formula; space group; method; remark; calculated band gap Eg [eV]
SnCd3STe3; P3m1; DFT (r2SCAN); doubtful: the gap is so narrow that the bands may be crossed or inverted; 0.1